Simulation summary

Q: What does DFT-LDA give for tetragonal Ir4Mg2Si4Sr (space group I-42m) (at p = 7.5 GPa)?
A: The DOS near EF (about ±0.4 eV) is 0.373 states/eV per atom.

Task: estimate the BEEF-vdW result for Bi3Sb2S2 (space group C2/m).
Answer: ΔHf -0.1 eV atom⁻¹

Q: What does r2SCAN meta-GGA give for orthorhombic Pt6TaTi5 (space group Cmmm)?
A: The ΔHf is -0.9 eV atom⁻¹.

Q: What does HSE06 hybrid DFT give for trigonal Cd3Pb3SSe5 (space group P3m1)?
A: The computed bandgap energy is 0.9 eV.